LiCaP (P63/mmc) was studied in MACE-MPA-0 (machine-learned potential), where its formation energy per atom equals -1.01 eV/atom.

YInSe3 (Cm) was studied in r2SCAN+D3(BJ), where its a-axis length equals 7.177 Å, its unit cell dimension b equals 4.145 Å, its lattice constant c equals 9.668 Å, its mass density equals 5.088 g/cm3, its average nearest-neighbor distance equals 2.650 Å and its nearest-neighbor distance averaged over Se atoms equals 2.649 Å.